amorphous In-Ga oxide (In:Ga = 2:1), Ga atom (bonded to 4 O; 3.55 Å from the defect) at an O vacancy holding one H (charge -1; as H on metal; the missing O was bonded to 2 In and 1 Ga; nearest metals Ga at 1.5 Å, In at 2.0 Å, In at 2.6 Å, In at 3.2 Å and Ga at 3.2 Å) by DFT (r2SCAN) (remark: such values missed their lab check; a learned potential made the glass; it may ionize in a larger cell; metals trap two of the electrons, and in HSE06 such forms are almost never as stable as charge +1) → C_Q(⁷¹Ga) 16.8 MHz, electric-field-gradient (EFG) asymmetry η 0.89
amorphous In-Ga-Zn oxide (In:Ga:Zn = 4:1:1), Ga atom (with a share of the trapped electrons; neighbours O at 1.86, 1.91 and 1.92 Å; nearest metal Zn at 2.41 Å; 1.97 Å from the defect) at an O vacancy (charge 0; the missing O was bonded to 2 In, 1 Ga and 1 Zn; nearest metals Zn at 1.7 Å, Ga at 2.0 Å, In at 2.4 Å, In at 2.6 Å and Ga at 3.2 Å) by HSE06 on r²SCAN geometries (remark: such values missed their lab check; a learned potential made the glass) → C_Q(⁷¹Ga) -20.4 MHz, electric-field-gradient (EFG) asymmetry η 0.61
Ga-Zn-O in the amorphous phase (Ga:Zn at. ratio 5:1), Ga atom (bonded to 4 O; to 5 O without the defect; 2.02 Å from the defect) at an O vacancy (charge 0; the missing O was bonded to 3 Ga; nearest metals Ga at 1.4 Å, Ga at 1.6 Å, Ga at 2.0 Å, Ga at 2.8 Å and Zn at 3.1 Å) by DFT (r2SCAN) (remark: such values missed their lab check; a learned potential made the glass) → C_Q(⁷¹Ga) 15.6 MHz, electric-field-gradient (EFG) asymmetry η 0.73
amorphous In-Ga oxide (In:Ga = 1:5), Ga atom (bonded to 4 O; 3.47 Å from the defect) at an O vacancy (charge +2; the missing O was bonded to 3 Ga; nearest metals Ga at 1.9 Å, Ga at 1.9 Å, Ga at 2.0 Å, Ga at 3.5 Å and Ga at 3.6 Å) by DFT (r2SCAN) (remark: such values missed their lab check; a learned potential made the glass) → C_Q(⁷¹Ga) -13.5 MHz, electric-field-gradient (EFG) asymmetry η 0.84
amorphous form of Ga2O3, Ga atom (bonded to 4 O at 1.82 to 1.87 Å) (the higher in coupling of 2 such), sample 8, generated by quenching, no defect introduced by DFT (r2SCAN) (remark: such values missed their lab check; a learned potential made the glass; the sign means little, as η is near 1) → C_Q(⁷¹Ga) 20.1 MHz, electric-field-gradient (EFG) asymmetry η 0.93
amorphous In-Ga-Zn-O (In:Ga:Zn = 2:3:1), Ga atom (bonded to 5 O; 2.39 Å from the defect) at interstitial H (charge +1; as a hydroxyl; nearest metals Ga at 2.4 Å, Ga at 2.5 Å, Ga at 2.9 Å, Ga at 2.9 Å and In at 3.4 Å) by DFT (r2SCAN) (remark: such values missed their lab check; a learned potential made the glass) → C_Q(⁷¹Ga) 24.9 MHz, electric-field-gradient (EFG) asymmetry η 0.21
amorphous In-Ga-Zn-O (In:Ga:Zn = 3:2:1), Ga atom (bonded to 4 O at 1.84 to 1.87 Å), sample 5, generated by quenching, no defect introduced by HSE06 on r²SCAN geometries (remark: such values missed their lab check; a learned potential made the glass) → C_Q(⁷¹Ga) -15.9 MHz
In-Ga-O in the amorphous phase (In:Ga at. ratio 1:2), Ga atom (bonded to 5 O; 3.84 Å from the defect) at an O vacancy (charge 0; the missing O was bonded to 3 Ga; nearest metals Ga at 1.6 Å, Ga at 2.0 Å, Ga at 2.1 Å, In at 3.3 Å and Ga at 3.4 Å) by HSE06 on r²SCAN geometries (remark: such values missed their lab check; a learned potential made the glass; includes a lasting rearrangement of the glass) → C_Q(⁷¹Ga) -9.3 MHz
amorphous In-Ga-Zn oxide (In:Ga:Zn = 1:3:6), Ga atom (bonded to 4 O; 3.77 Å from the defect) at an O vacancy with one H 2.9 Å away (charge -1; as H on metal; the missing O was bonded to 1 Ga and 2 Zn; the metals nearest to the vacant site are Ga at 1.5 Å, Zn at 1.7 Å, Zn at 1.8 Å, Zn at 2.7 Å and Ga at 3.3 Å) by LAK on r²SCAN geometries (remark: such values missed their lab check; a learned potential made the glass; metals trap two of the electrons, and in HSE06 such forms are almost never as stable as charge +1) → C_Q(⁷¹Ga) -18.3 MHz
In-Ga-O in the amorphous phase (In:Ga at. ratio 1:1), Ga atom (bonded to 5 O; to 4 O without the defect; 3.20 Å from the defect) at an O vacancy (charge +2; the missing O was bonded to 1 In and 2 Ga; nearest metals Ga at 1.8 Å, In at 1.9 Å, Ga at 2.9 Å, Ga at 3.2 Å and In at 3.7 Å) by HSE06 on r²SCAN geometries (remark: such values missed their lab check; a learned potential made the glass) → C_Q(⁷¹Ga) 15.1 MHz
amorphous In-Ga-Zn oxide (In:Ga:Zn = 1:4:1), Ga atom (bonded to 4 O; 3.98 Å from the defect) at an O vacancy (charge 0; the missing O was bonded to 2 Ga and 1 Zn; nearest metals Ga at 1.5 Å, Ga at 1.6 Å, Zn at 2.2 Å, Zn at 3.6 Å and Zn at 3.6 Å) by DFT (r2SCAN) (remark: such values missed their lab check; a learned potential made the glass) → C_Q(⁷¹Ga) -26.1 MHz, electric-field-gradient (EFG) asymmetry η 0.55
Ga-Zn-O in the amorphous phase (Ga:Zn at. ratio 1:1), Ga atom (bonded to 5 O at 1.90 to 2.05 Å), sample 4, generated by quenching, no defect introduced by HSE06 on r²SCAN geometries (remark: such values missed their lab check; a learned potential made the glass) → C_Q(⁷¹Ga) 10.1 MHz
amorphous In-Ga-Zn oxide (In:Ga:Zn = 1:2:1), Ga atom (bonded to 4 O; 3.17 Å from the defect) at an O vacancy with two H 2.2 and 4.7 Å away (charge +2; as one H on metal and a hydroxyl; the missing O was bonded to 2 In, 1 Ga and 1 Zn; the metals nearest to the vacant site are Zn at 2.0 Å, Ga at 2.1 Å, In at 2.5 Å, In at 2.9 Å and Ga at 3.2 Å) by DFT (r2SCAN) (remark: such values missed their lab check; a learned potential made the glass) → C_Q(⁷¹Ga) -21.3 MHz, electric-field-gradient (EFG) asymmetry η 0.77
Ga-Zn-O in the amorphous phase (Ga:Zn at. ratio 2:1), Ga atom (bonded to 4 O; 3.28 Å from the defect) at interstitial H (charge -1; as H on metal; nearest metals Ga at 1.6 Å, Ga at 3.3 Å, Ga at 3.4 Å, Ga at 3.5 Å and Ga at 3.5 Å) by HSE06 on r²SCAN geometries (remark: such values missed their lab check; a learned potential made the glass; usually not the lowest form at this charge) → C_Q(⁷¹Ga) 20.1 MHz
amorphous form of InGaZnO4, Ga atom (bonded to 5 O; to 4 O without the defect; 2.59 Å from the defect) at interstitial H (charge +1; as a hydroxyl; nearest metals Zn at 2.6 Å, In at 2.6 Å, Ga at 2.6 Å, In at 2.7 Å and Zn at 2.8 Å) by LAK on r²SCAN geometries (remark: such values missed their lab check; a learned potential made the glass; includes a lasting rearrangement of the glass) → C_Q(⁷¹Ga) -15.4 MHz
amorphous In-Ga-Zn-O (In:Ga:Zn = 2:1:3), Ga atom (bonded to 4 O; 2.63 Å from the defect) at interstitial H (charge -1; as a hydroxyl; nearest metals Ga at 2.3 Å, Zn at 2.6 Å, Ga at 2.6 Å, In at 2.8 Å and In at 2.8 Å) by DFT (r2SCAN) (remark: such values missed their lab check; a learned potential made the glass; metals trap two of the electrons, and in HSE06 such forms are almost never as stable as charge +1; includes a lasting rearrangement of the glass) → C_Q(⁷¹Ga) 9.2 MHz, electric-field-gradient (EFG) asymmetry η 0.46
In-Ga-O in the amorphous phase (In:Ga at. ratio 3:1), Ga atom (bonded to 4 O; 3.09 Å from the defect) at an O vacancy (charge +2; the missing O was bonded to 3 In; nearest metals In at 2.5 Å, In at 2.6 Å, In at 2.9 Å, Ga at 3.1 Å and In at 3.2 Å) by HSE06 on r²SCAN geometries (remark: such values missed their lab check; a learned potential made the glass; includes a lasting rearrangement of the glass) → C_Q(⁷¹Ga) 26.2 MHz